DFT results

hybrid DFT (HSE06) predicts that a B interstitial defect (B_i) in a-O-Zr-Al (18.2 at.% Zr and 18.2 at.% Al, balance O) (mean across sites) (remark: this method failed its lab check; a learned potential made the glass) has a (+2/+1) defect level above the top of the valence band of 3.76 eV, a (+2/+1) defect level below the bottom of the conduction band of 1.51 eV, a (+3/+1) defect level above the top of the valence band of 3.88 eV and a (+3/+1) defect level below the bottom of the conduction band of 1.39 eV. r²SCAN+rVV10 gives a-Zr0.5Bi0.25Ti0.25O1.88 (remark: a learned potential made the glass; this method failed its lab check; its conductivities tend to be low) a thermal conductivity at 600 K from Allen-Feldman theory of 0.994 W/m·K.